First-principles data

Crystal; System; Functional; Remark; EB(Ir 4f7/2) (EF = 0, calibrated to one experimental line) [eV]; Iridium 4f7/2 core-electron binding energy shift (ΔCEBE) from the same level in the substrate [eV]; ΔBE_initial(Ir 4f7/2) vs. substrate peak [eV]; Ir 4f7/2 core-level shift from the substrate line (final-state part only) [eV]
Ir(111), with a quarter layer of O in fcc hollows (2×2); "surface Ir atom (bonded to O and 9 Ir, and to C of the adsorbate; 1.0 Å below the adsorbate-free surface's top heavy atom) beside reacted CoCp(CO)2 (split into C6H5CoO (on Ir) and CO (on Ir)), coverage 0.98 per nm²"; r²SCAN ΔSCF on r²SCAN+rVV10 geometries; "its lab check passed, but had no case like this; other products may be lower"; 60.94; 0.14; 0.02; 0.12